cubic H$_{6}$Mg$_{2}$Os in #225, +3% biaxial strain in the (111) plane by GGA-PBEsol → static dielectric constant 19.4
trigonal scandium trifluoride in #164 by GGA-PBEsol → static dielectric constant 19.5
orthorhombic CLi in #71, -2.25% biaxial strain in the (100) plane by GGA-PBE → static dielectric constant 6.1
h-MgO in P63/mmc, +0.75% uniaxial strain along [0001] by GGA-PBE → static dielectric constant 7.8; vs measured: unstrained MgO (cubic, Fm-3m): static permittivity 9.65 (298 K)
GaAlN2 in P3m1, +1% biaxial strain in the (0001) plane by GGA-PBE → static dielectric constant 10.0
trigonal BeO$_{2}$Zn in #156, +0.75% biaxial strain in the (0001) plane by GGA-PBE → static dielectric constant 10.8
PbSb2O6-type strontium metaantimonate in #162, -1.2% biaxial strain in the (0001) plane by GGA-PBE → static dielectric constant 9.3
chalcopyrite ZnGeP2 in I-42d by GGA-PBEsol (remark: doubtful) → static dielectric constant 13.8; vs measured: static permittivity 11.48 (chalcopyrite)
zincite (zinc(II) oxide), +1.8% shear strain between [0001] and [11-20] by GGA-PBE (remark: doubtful) → static dielectric constant 11.2; vs measured: unstrained ZnO (P63mc): static permittivity 8.33
cadmium gallium oxide spinel, +1% biaxial strain in the (001) plane by r²SCAN → static dielectric constant 11.3
monoclinic In$_{4}$S$_{3}$Se in #6 by GGA-PBEsol → static dielectric constant 20.3
trigonal Cu$_{2}$GaInO$_{4}$ in #164 by GGA-PBEsol (remark: doubtful) → static dielectric constant 10.1
MgZnO2 in P-4m2, +1.5% biaxial strain in the (001) plane, other dimensions held by GGA-PBE → static dielectric constant 8.2
ThO2 in Fm-3m, +1% biaxial strain in the (001) plane by r²SCAN → static dielectric constant 21.8; vs measured: unstrained ThO2 (Fm-3m): static permittivity 18.9 (298 K, at 300 kHz)
alpha-PbO2-type magnesium dihydride, +2% biaxial strain in the (001) plane, other dimensions held by GGA-PBE → static dielectric constant 11.2
2H-aluminium phosphide, +2% uniaxial strain along [1-100] by GGA-PBE → static dielectric constant 10.6; vs measured: unstrained AlP (F-43m): static permittivity 9.8 (300 K)
rhombohedral AgCu$_{3}$OS in #160 by GGA-PBE (remark: doubtful) → static dielectric constant 11.1
3C-carborundum, at 2 GPa by PBEsol+D3(BJ) → static dielectric constant 10.3; vs measured: SiC (3C, F-43m) at ambient pressure: static permittivity 9.7 (300 K)
trigonal titania in #154, on the lattice of GeO2 by GGA-PBEsol → static dielectric constant 9.6; vs measured: unstrained TiO2 (tetragonal): static permittivity 100 (at 1 MHz)
hexagonal magnesium difluoride in #180 by GGA-PBEsol → static dielectric constant 3.0; vs measured: MgF2 (P42/mnm): static permittivity 5.5
monoclinic AlInN$_{6}$Sc$_{4}$ in #12 by r²SCAN → static dielectric constant 43.1
α-quartz silicon dioxide, at 1.5 GPa by DFT-LDA → static dielectric constant 4.8; vs measured: SiO2 (quartz, P3121) at ambient pressure: static permittivity 4.3 (single crystal, low frequency)
RbCl in Fm-3m, on the lattice of KCl by GGA-PBEsol → static dielectric constant 4.4; vs measured: unstrained RbCl (rock-salt, Fm-3m): static permittivity 4.89 (300 K)
sphalerite zinc telluride, -1.5% uniaxial strain along [110] by GGA-PBE (remark: doubtful) → static dielectric constant 11.9; vs measured: unstrained ZnTe (zincblende, F-43m): static permittivity 10.4